Calculated properties

Task: estimate the r2SCAN result for a niobium–strontium defect pair (Nb_Zr–Sr_Zr) in monoclinic ZrO2 (charge-state-specific ground-state geometry) (remark: the pair may not be bound; the supercell may bias an open shell's anisotropy; not checked against measurements).
Answer: lowest principal value of the defect elastic dipole, q = -3, Fermi energy at the valence-band maximum (expansion positive) 11.9 eV, middle eigenvalue of the elastic dipole tensor, charge state -3, E_F at the valence band maximum (positive for lattice expansion) 17.2 eV and maximum principal elastic dipole, charge -3, E_F − E_VBM = 0 (positive for expansion) 28.4 eV

Q: What does transition-state theory with Eckart tunneling on PW6B95-D3(BJ)//ωB97X-D3(BJ) give for the gas-phase protolysis Hf(OH)Cl3 + H2O → Hf(OH)2Cl2 + HCl (remark: the same calculation in ωB97M-V missed its lab check on rates)?
A: The decadic logarithm of the reaction rate constant in cm³ per molecule per second at 100 °C in the high-pressure limit is -16.3, the decadic logarithm of the reaction rate constant in cm³ per molecule per second at 200 °C in the high-pressure limit is -15.5, the decadic logarithm of the reaction rate constant in cm³ per molecule per second at 300 °C in the high-pressure limit is -15.0 and the decadic logarithm of the reaction rate constant in cm³ per molecule per second at 400 °C in the high-pressure limit is -14.6.